Calculated properties

R-3m Sb2Te2Se(0001) on Fd-3m Si(111) by r²SCAN+rVV10 with HSE06 band edges → valence band lineup (Sb2Te2Se measured from Si) 0.314 eV, conduction band lineup (Sb2Te2Se measured from Si) -0.595 eV
MgGeP2(110) (I-42d)/LaAsTe(100) (Pnma) stack by r²SCAN+rVV10 with HSE06 band edges → valence band lineup (MgGeP2 measured from LaAsTe) -1.10 eV, conduction band lineup (MgGeP2 measured from LaAsTe) 0.532 eV
F-43m TiPtGe(110) on Pm-3m LaAlO3(110) by r²SCAN+rVV10 with HSE06 band edges → valence band lineup (TiPtGe measured from LaAlO3) 3.28 eV, conduction band lineup (TiPtGe measured from LaAlO3) -0.0867 eV
RbCl(100) (Fm-3m)/AlN(11-20) (P63mc) stack by r²SCAN+rVV10 with HSE06 band edges → valence band lineup (RbCl measured from AlN) -1.77 eV, conduction band lineup (RbCl measured from AlN) -1.12 eV
GaSe(0001) (P-6m2)/GeS(100) (Pnma) stack by r²SCAN+rVV10 with HSE06 band edges → valence band lineup (GaSe measured from GeS) -0.343 eV, conduction band lineup (GaSe measured from GeS) -0.251 eV
CdSiAs2(101) (I-42d)/InP(110) (F-43m) stack by r²SCAN+rVV10 with HSE06 band edges → valence band lineup (CdSiAs2 measured from InP) 0.496 eV, conduction band lineup (CdSiAs2 measured from InP) 0.568 eV
MoSe2(0001) (P63/mmc)/RbLaO2(0001) (R-3m) stack by r²SCAN+rVV10 with HSE06 band edges → valence band lineup (MoSe2 measured from RbLaO2) -0.278 eV, conduction band lineup (MoSe2 measured from RbLaO2) -3.62 eV
P42/mnm TiO2(110) on F-43m SiC(110) by r²SCAN+rVV10 with HSE06 band edges → valence band lineup (TiO2 measured from SiC) -1.39 eV, conduction band lineup (TiO2 measured from SiC) -0.237 eV
PrOI(001) (P4/nmm)/BaTiO3(100) (P4mm) stack by r²SCAN+rVV10 with HSE06 band edges (remark: 4f levels left out) → valence band lineup (PrOI measured from BaTiO3) -0.161 eV, conduction band lineup (PrOI measured from BaTiO3) 0.876 eV
F-43m BN(110) on I4/mmm BaO2(001), fit 2 by r²SCAN+rVV10 with HSE06 band edges → valence band lineup (BN measured from BaO2) -2.22 eV, conduction band lineup (BN measured from BaO2) -0.280 eV
Ba2PdF6(100) (Cmce)/LaOF(001) (P4/nmm) stack by r²SCAN+rVV10 with HSE06 band edges → valence band lineup (Ba2PdF6 measured from LaOF) -1.43 eV, conduction band lineup (Ba2PdF6 measured from LaOF) -3.80 eV
CsAgO(100) (I4/m)/Cu2O(111) (Pn-3m) stack by r²SCAN+rVV10 with HSE06 band edges → valence band lineup (CsAgO measured from Cu2O) -0.256 eV, conduction band lineup (CsAgO measured from Cu2O) 0.525 eV
BiVO4(010) (Pbcn)/HfO2(001) (Pbca) stack, fit 3 by r²SCAN+rVV10 with HSE06 band edges → valence band lineup (BiVO4 measured from HfO2) 0.148 eV, conduction band lineup (BiVO4 measured from HfO2) -2.31 eV
CoAsS(010) (Pca21)/MoSe2(0001) (P63/mmc) stack by r²SCAN+rVV10 with HSE06 band edges → valence band lineup (CoAsS measured from MoSe2) -0.641 eV, conduction band lineup (CoAsS measured from MoSe2) -0.258 eV
ZrO2(110) (P21/c)/In2Si2O7(110) (C2/m) stack by r²SCAN+rVV10 with HSE06 band edges → valence band lineup (ZrO2 measured from In2Si2O7) 0.628 eV, conduction band lineup (ZrO2 measured from In2Si2O7) 1.05 eV
CoAl2O4(110) (Fd-3m)/Cu3VSe4(110) (P-43m) stack by r²SCAN+rVV10 with HSE06 band edges → valence band lineup (CoAl2O4 measured from Cu3VSe4) -0.792 eV, conduction band lineup (CoAl2O4 measured from Cu3VSe4) 2.60 eV